1. monoclinic Ba2 Ga1 Sb2 [C2/m, No. 12]: r2SCAN+rVV10 ⟨V_Bader⟩(Ba) 29.8 Å3, ⟨V_Bader⟩(Ga) 24.9 Å3, ⟨V_Bader⟩(Sb) 44.7 Å3